First-principles data

Fe₂SeS₂ (space group P2₁/c) by r2SCAN+rVV10 => net moment 0.0 μB per atom
CsSmSe₂ (space group R-3m) by r2SCAN+rVV10 => density 5.52 g/cm³, energy above competing phases -95 meV/atom
Sr₃YScAs₄ (space group Pnma) by DFT-r2SCAN => energy of formation -1.4 eV per atom
CdMn₂WO₆ (space group R3) by r2SCAN+U+rVV10 => calculated least direct gap 2.23 eV
TiSn2 (space group Fddd) by DFT-r2SCAN => calculated band gap 0.0 eV
GdHBr (space group R3m) by r2SCAN+rVV10 => bulk modulus 52 GPa
BiInO₃ (space group P-1), (111) surface plane by DFT-r2SCAN => surface energy 0.8 J/m²
LaRhWO₆ (space group P2₁/m), no spin by DFT-r2SCAN => energy of formation -2.4 eV per atom
B1 BaO by derived from diffusion Monte Carlo on cohesion (with LDA's fixed nodes) and from the RPA on formation and cohesion (on r2SCAN's orbitals) => shortfall of the RPA's cohesive energy 0.08 eV per atom
V₂ZnSi₃ (space group C2) by DFT-r2SCAN => energy of formation -0.3 eV per atom
YSnVS₅ (space group P2₁/m) by r2SCAN+rVV10 => density 4.17 g/cm³, energy above competing phases 48 meV/atom, cohesive energy 4.81 eV/atom, states at Fermi level 0.08 per eV per atom
PbPtO₃ (space group Fd-3m) by DFT-r2SCAN => density 10.86 g/cm³, energy above competing phases 113 meV/atom, cohesive energy 4.23 eV/atom, states at Fermi level 0.50 per eV per atom
MgF2 (space group Pa-3) by r2SCAN0 => net moment 0.0 μB per atom
copper metaborate CuB₂O₄ by r2SCAN+U (remark: the magnetic order is undecided) => largest atomic moment 0.73 μB, magnetisation 0.13 T, lead of parallel spins over the best other order -3 meV per magnetic atom
BaV₃Rh₅ (space group P2₁/m) by DFT-r2SCAN => energy of formation -0.3 eV per atom
ZnPdV₂O₆ (space group C2/m) by r2SCAN+U => density 5.27 g/cm³, energy above competing phases 59 meV/atom, states at Fermi level 0.16 per eV per atom